SrLa2Se3 (P-3m1) | r2SCAN+rVV10 | CIELAB lightness 47 | a* value -5 | yellowness (b*) 7 | CIELAB chroma C* 9
intermetallic Ca$_5$Ag$_2$Bi (I4/mcm, No. 140) | r2SCAN meta-GGA | g(E$_F$) 0.50 per eV per atom
Pb2HgNpO8 (Cmmm) | r2SCAN meta-GGA | calculated E$_g$ (direct) 0.95 eV | calculated fundamental gap including spin–orbit effects 0.75 eV
intermetallic Ni$_6$IrPd (P4/mmm, No. 123) | r2SCAN meta-GGA | electric field gradient (EFG) V$_{zz}$ at palladium nuclei -0.50 ×10²¹ V/m² | EFG asymmetry (Pd) 0.00 | magnitude of e²qQ/h at the Pd site 7.91 MHz | position of the highest-frequency peak in the palladium NQR spectrum 2.37 MHz
Cs3HoTm2Se6 (C2/m) | r2SCAN+rVV10 | a-axis hole mass m$_h$,a 0.53 m0 | hole effective mass along b 0.53 m0 | hole effective mass perpendicular to the ab plane 4.2 m0
OsOF$_5$ (osmium oxide pentafluoride) (Pnma, No. 62) | r2SCAN+rVV10 shifted to the HSE06 gap | n$_a$(589 nm) 1.97 | b-axis refractive index at 589 nm 1.85 | refractive index n$_c$ at 589 nm 2.04
MgIn2Sn2 (P4/mbm) | r2SCAN meta-GGA | ε$_2$ at 0.5 eV excluding the intraband (Drude) term 146 | ε$_2$ at 0.75 eV excluding the intraband (Drude) term 90 | ε$_2$ at 1 eV excluding the intraband (Drude) term 65 | ε$_2$ at 1.25 eV excluding the intraband (Drude) term 48 | ε$_2$ at 1.5 eV excluding the intraband (Drude) term 47 | ε$_2$ at 2 eV excluding the intraband (Drude) term 27
Ca$_4$BiSbS (I4mm, No. 107) | r2SCAN+rVV10 | mean Bader basin volume V$_{Bader}$ of Ca 15.8 Å³ | mean Bader basin volume V$_{Bader}$ of Bi 63.5 Å³ | mean Bader basin volume V$_{Bader}$ of Sb 62.0 Å³ | mean Bader basin volume V$_{Bader}$ of S 28.6 Å³
RuS$_3$Cl$_8$ (P$\bar{1}$, No. 2) | r2SCAN+rVV10 | S–Cl nearest-neighbor distance 2.05 angstrom | Ru–S nearest-neighbor distance 2.22 angstrom | Ru–Cl nearest-neighbor distance 2.39 angstrom
Mg2Ag5In3 (C2/m) | r2SCAN meta-GGA | width of the energy range where the principal components of Re ε differ in sign 0.00 eV | ⟨ε$_2$^inter⟩ (800–2500 nm) 50
Sr$_2$CoGaN (strontium cobalt gallium nitride) (P4/mmm, No. 123) | r2SCAN meta-GGA | mean atomic volume 21.7 Å3/atom
K$_2$FeSe$_2$ (potassium iron selenide) (Ibam, No. 72) | r2SCAN+rVV10 | hole effective mass along c 8.1 m0